{"compound": "an extra Y atom in amorphous Ta50Si20N30", "system": "relaxed from the largest voids, mean over sites", "method": "PBEsol on r²SCAN geometries", "remark": "the same calculation in r2SCAN missed its lab check; a learned potential made the glass; other atoms move most in some hops; some hops don't start from their lowest state; an estimate, as the glass settled further at some sites; single hops understate the barrier to diffusion", "insertion energy at the transition state of the easiest hop, with respect to bulk Y [eV]": 1.65}